Computed values

At the HSEsol level, P substituting for Se (next to 3 Cu and 1 Ti) in TiCu6GeSe8 [I-4m2] (1 in 16) shows an electronic DOS in a window of about ±0.4 eV centered on the Fermi energy of 0.454 states/eV per atom. At the HSE06 hybrid DFT level, the (100) face of Au₂Pd₈Te [C2/m, monoclinic] (13.7 Å film) (remark: doubtful: it includes the strain energy of another functional's geometry) shows a surface energy per unit area of 1.42 J/m2. At the DFT (PBEsol) level, a thin film exposing the (001) face of Ag₄Cu (about 9 Å thick ({111} on the underlying cubic axes), with Au for the outermost Ag) shows a work function φ of 5.10 eV. According to DFT (PBEsol), the (110) face of Ag₃Pd₅ [Fmmm, orthorhombic] (9.1 Å film) has an electronic DOS in a window of about ±0.2 eV centered on the Fermi energy of 0.899 states/eV per atom. At the DFT (PBEsol) level, In2AuCoSb2 [R-3m] shows a bulk modulus of 89 GPa. At the DFT-LDA level, the (100) face of SbSeU [P4/nmm, tetragonal] (10.2 Å film) shows an electronic DOS in a window of about ±0.2 eV centered on the Fermi energy of 2.478 states/eV per atom and a DOS spin polarization near E_F of 88.24 %. According to MACE-MPA-0 (machine-learned potential), AgAuBr₂Cl₄Cs₂ [Fmmm, orthorhombic] has a formation enthalpy of -1.16 eV per atom. At the DFT (PBEsol) level, potassium substituting for strontium (K_Sr) in As₂LaPd₂Sr [P3̄m1, trigonal] (1 in 4) shows a substitution energy of 2.01 eV. At the BEEF-vdW level, Ag₆Mg₅Y [P2/m, monoclinic] shows a formation enthalpy of -0.22 eV per atom. According to mTASK, Mo₃Si₄ [I4/mmm, tetragonal] has an electronic DOS in a window of about ±0.4 eV centered on the Fermi energy of 0.235 states/eV per atom. At the DFT (PBEsol) level, the (100) face of Ga₂Mn₃Zn₂ [C2/m, monoclinic] (13.4 Å film) shows an electronic DOS in a window of about ±0.2 eV centered on the Fermi energy of 0.743 states/eV per atom, a DOS spin polarization near E_F of -26.25 % and a maximum local spin moment of 2.943 μ_B. According to HSE06 hybrid DFT, the (001) surface of Co3Pt4Ni2 [C2/m] (15.0 Å film) has an electronic DOS in a window of about ±0.2 eV centered on the Fermi energy of 0.263 states/eV per atom, a DOS spin polarization near E_F of -24.36 % and a maximum local spin moment of 2.521 μ_B.